When the neutral complex [Zr(HPO<sub>4</sub>)(H<sub>2</sub>PO<sub>4</sub>)(OH)(H<sub>2</sub>O)<sub>4</sub>] in water (pentagonal bipyramidal, singlet, ligand bound by 2 phosphoryl O, protonated at phosphoryl O ×3; ligand, in any protonation state: phosphate) is calculated with ωB97M-V/SMD//B3LYP-D4 with no outer waters, the lowest Wiberg bond order from Zr to the ligand's phosphoryl O is 0.57, the highest Wiberg bond order from Zr to the ligand's phosphoryl O is 0.60, the Wiberg bond order from Zr to hydroxide is 1.00, the lowest Wiberg bond order from Zr to water is 0.31 and the highest Wiberg bond order from Zr to water is 0.37.